r2SCAN meta-GGA gives the (2̄12) twin boundary in the monoclinic phase of HfO₂ (remark: from thin grains and few k-points, so it can be tenths of an eV off; the two grains' band edges are offset, which narrows the gap; may depend on the cell's size) a highest occupied level relative to the bulk valence band maximum of 0.07 eV and a lowest unoccupied state energy referenced to the bulk conduction-band minimum of 0.05 eV. r2SCAN meta-GGA gives the rock-salt MgO Σ3 (110)/(114)[11̄0] asymmetric tilt grain boundary (remark: from thin grains and few k-points, so it can be tenths of an eV off; the two grains' band edges are offset, which narrows the gap) a highest occupied level relative to the bulk valence band maximum of 0.66 eV and a lowest unoccupied state energy referenced to the bulk conduction-band minimum of -1.27 eV. DFT (PBEsol) predicts that the Σ19 (331)[1-10] symmetric tilt grain boundary in diamond-cubic Si (remark: from thin grains and few k-points, so it can be tenths of an eV off) has a highest occupied level relative to the bulk valence band maximum of -0.04 eV and a lowest unoccupied state energy referenced to the bulk conduction-band minimum of 0.01 eV.